Simulation summary

crystal; space group; case; method; remark; result
Ni2In-type MnFeGe; P6_3/mmc; +1% uniaxial strain along [1-100]; BEEF-vdW; -; "average DOS within approximately ±0.2 eV of the Fermi level 0.774 states/eV per atom; spin polarization ratio near the Fermi energy -18.60 %; maximum local spin moment 2.840 μB"
A15 V3Ge; Pm-3n; +1.5% uniaxial strain along [110]; PET-MAD-S 1.6 (machine-learned potential); -; "energy relative to the unstrained structure 1.570 meV atom⁻¹; uniaxial normal stress (compression negative) 2.551 GPa"
Ag1 B1 Se2; I-42d; -; GGA-PBEsol; -; ΔEf -0.06 eV atom⁻¹
C12H16Cl4N2O6Pt; P-1; at 2 GPa; r²SCAN+D3(BJ); -; "longest center-to-vertex distance in the C coordination polyhedron 1.484 Å; (V − V0)/V0 -9.414 %"
Cu3 Mo3 Pt2; R32; -; SCAN; doubtful: it includes the strain energy of another functional's geometry; ΔEf 0.07 eV atom⁻¹
Mn1 Sb2 Ti6; P-62m; -; AM05; -; average DOS within approximately ±0.2 eV of the Fermi level 1.139 states/eV per atom
Fe2 Ni3 Pt1; P4/mmm; -0.8% biaxial strain in the (001) plane; GGA-PBEsol; -; "average DOS within approximately ±0.2 eV of the Fermi level 1.028 states/eV per atom; spin polarization ratio near the Fermi energy -48.63 %; maximum local spin moment 2.639 μB; energy relative to the unstrained structure 1.274 meV atom⁻¹; average of the two in-plane principal stresses (tension taken as positive) -2.485 GPa"
Al6 Cr1 Ti1; P4/mmm; -; r²SCAN; -; "average DOS within approximately ±0.2 eV of the Fermi level 0.341 states/eV per atom; spin polarization ratio near the Fermi energy -29.13 %; maximum local spin moment 2.905 μB"